ωB97M-V/SMD//B3LYP-D4 with no outer waters predicts that the aqueous conversion of [Ce(SO4)2(H2O)5] (distorted capped square antiprismatic, singlet, ligand bound by 4 sulfuryl O) to [Ce(SO4)2(H2O)6] (capped square antiprismatic, singlet, ligand bound by 3 sulfuryl O) (balanced by liquid water; ligand, in any protonation state: sulfate) (remark: not checked against measurements) has a standard Gibbs free energy change at 25 °C of 6.8 kJ/mol.
ωB97M-V/SMD//B3LYP-D4 with 12 explicit outer waters and a learned potential's vibrations predicts that the aqueous conversion of [In(C6H5O2)(H2O)5]²⁺ (octahedral, singlet, ligand bound by 1 phenolic O, protonated at phenolic O) to [In(C6H5O2)(H2O)4]²⁺ (octahedral, singlet, ligand bound by 1 phenolic O and 1 phenolic OH, protonated at coordinated phenolic O) (balanced by liquid water; ligand, in any protonation state: catecholate) (remark: not checked against measurements; unsure by about 10 kJ/mol) has a standard Gibbs free energy change at 25 °C of 2.0 kJ/mol.
PBE0-D3(BJ)/SMD//B3LYP-D4 with no outer waters predicts that the aqueous conversion of [Cu(H2P2O7)(H2O)5] (octahedral, doublet, ligand bound by 1 phosphoryl O, protonated at phosphoryl O ×2) to [Cu(H2P2O7)(H2O)4] (square pyramidal, doublet, ligand bound by 1 phosphoryl O, protonated at phosphoryl O ×2) (balanced by liquid water; ligand, in any protonation state: pyrophosphate) (remark: not checked against measurements) has a standard Gibbs free energy change at 25 °C of -2.8 kJ/mol.
r2SCAN-D4/SMD//B3LYP-D4 with no outer waters gives the aqueous conversion of [Fe(C2H4NO2)2(H2O)2]⁺ (octahedral, sextet, ligand bound by 2 amine N and 2 carboxyl O) to [Fe(C2H4NO2)(C2H5NO2)(OH)(H2O)3]⁺ (octahedral, sextet, ligand bound by 1 amine N and 1 carboxyl O, protonated at amine N) (balanced by liquid water; ligand, in any protonation state: glycinate) (remark: not checked against measurements) a standard Gibbs free energy change at 25 °C of 18.7 kJ/mol.